Compound & System & Theory & Remark & Result \\
\hline
M-phase (P21/c) HfO$_{2}$ ($\bar{1}$01) film with 8 layers of metal ions and vacuum on both sides & ε$_{xx}$ = ε$_{yy}$ = +1.5%, clean slab & r2SCAN+rVV10 & not checked against measurements & tension-positive in-plane stress of the strain-matched bulk in the direction of the 5.26 Å cell edge 6.15 GPa; bulk stress σ$_{yy}$ at the same strain (y in-plane and perpendicular to the 5.26 Å cell edge, tension positive) 5.71 GPa; absolute value of the bulk shear stress τ$_{xy}$ at the film's strain (x along the 5.26 Å lattice vector, z along the film normal) 0.01 GPa; surface stress component parallel to the 5.26 Å lattice vector (positive = tensile) -4.44 N/m; surface stress perpendicular to the 5.26 Å cell edge (tensile positive) 1.61 N/m; magnitude of the surface shear stress along the 5.26 Å cell edge 0.02 N/m \\
wurtzite AlN with 16.7% Zn and 16.7% Ti on the cation sublattice & (0001) film, +3% epitaxial strain, one Al$_{32}$Zn$_{8}$Ti$_{8}$N$_{48}$ SQS supercell & r2SCAN+rVV10 & - & volumetric mass density 3.757 g/cm3; effective polar phonon frequency (⊥ c) 569 cm-1; effective frequency of polar phonons polarised along c 485 cm-1 \\
RuAl(110) surface carrying 4.0 adsorbed iodine atoms per nm², with no adsorbates beforehand & 1.00 nm² supercell & r2SCAN+rVV10 & r2SCAN+rVV10's magnetism here may be an artefact & number of back bonds broken in the simulation cell 0.0 \\
sphalerite-type Al$_{0.75}$Sc$_{0.25}$N with Lu occupying 8.33% of the cation sublattice & fully relaxed Al$_{32}$Sc$_{12}$Lu$_{4}$N$_{48}$ supercell, one special quasi-random structure & HSE06 on r2SCAN+rVV10 geometries & not checked against measurements & energy difference from the wurtzite phase, E − E$_{wurtzite}$ 122.5 meV per formula unit \\